Simulation summary

CuCd2AlS4 (space group Cm), (010) surface by r2SCAN meta-GGA → surface energy 0.37 J/m2
Al₅MgO₈ (space group No. 216), (211) surface plane by r2SCAN meta-GGA → surface energy 0.21 J/m2